First-principles data

With DFT (r2SCAN), we obtain for tetragonal WFe2Pt [I-4m2, no. 119] a bulk modulus K of 236 GPa.
Calculations on monoclinic SrZnGa [C2/m, no. 12] with DFT (r2SCAN) yield a bulk modulus K of 43 GPa.
With DFT (r2SCAN), we obtain for La2Rh3PtGa4 [P-4m2] a bulk modulus K of 127 GPa.
With r2SCAN+rVV10, we obtain for triclinic C20H10F2N2O2 [P-1, no. 2] a bulk modulus K of 14 GPa.
Calculations on Y3Ni4Si4 [Immm] with DFT (r2SCAN) yield a bulk modulus K of 128 GPa.
With r2SCAN+rVV10, we obtain for monoclinic C7H7IO2 [P21, no. 4] a bulk modulus K of 10 GPa.
With DFT (r2SCAN), we obtain for orthorhombic SrCd2 [Imma, no. 74] a bulk modulus K of 36 GPa.
Calculations on Sr2TeS [R-3m] with r2SCAN+rVV10 yield a bulk modulus K of 44 GPa.
Calculations on tetragonal ScPdGa5 [P4/mmm, no. 123] with DFT (r2SCAN) yield a bulk modulus K of 93 GPa.
With DFT (r2SCAN), we obtain for tetragonal YbFe2Si2 [I4/mmm, no. 139] a bulk modulus K of 104 GPa.
With DFT (r2SCAN), we obtain for tetragonal Co3RhIr12 [P4/mmm, no. 123] a bulk modulus K of 327 GPa.
With DFT (r2SCAN), we obtain for monoclinic Sr2LaNbO6 [C2/m, no. 12] a bulk modulus K of 132 GPa.
Calculations on tetragonal Hf5Rh3 [P4/mmm, no. 123] with DFT (r2SCAN) yield a bulk modulus K of 165 GPa.
Calculations on tetragonal YCu2Al2 [I4/mmm, no. 139] with DFT (r2SCAN) yield a bulk modulus K of 103 GPa.
Calculations on tetragonal TiTa8 [I4/mmm, no. 139] with DFT (r2SCAN) yield a bulk modulus K of 186 GPa.
Calculations on tetragonal BaNb4O5F [P4/mmm, no. 123] with DFT (r2SCAN) yield a bulk modulus K of 180 GPa.